Calculated properties

aqueous-phase [Co(C2H3O2)3(H2O)3]− (octahedral, quartet, ligand bound by 3 carboxyl O; ligand, in any protonation state: acetate) was studied in B3LYP-D4/C-PCM with 12 explicit outer waters, where its mean bond length from Co to the ligand's carboxyl O equals 2.124 Å, its mean bond length from Co to water equals 2.142 Å, its number of hydrogen bonds donated to the outer waters equals 3 and its number of hydrogen bonds accepted from the outer waters equals 10.